crystal & case & functional & remark & QTAIM charge of the reacting Cu atom at the transition state [e] & QTAIM charge of the reacting Co atom at the transition state [e] & QTAIM charge of the reacting C atom at the transition state [e] \\
\hline
clean Cu(111) & reaction Co(CO)3(NO) → Co(CO)2(NO)* + CO* at a full inhibitor layer of aniline (bound by aniline → C6H6N* + ½ H2; 5.4 per nm²), simulation cell cross-section 1.48 nm² & r²SCAN+rVV10 & a surface atom is drawn up, over an unknown barrier; an unconfirmed saddle & 0.62 & 0.69 & 1.02 \\